| Formula | Symmetry | Theory | DOS near EF (about ±0.2 eV) [states/eV per atom] |
|---|---|---|---|
| Co7Ti3 | C2/m, monoclinic | LAK | 0.743 |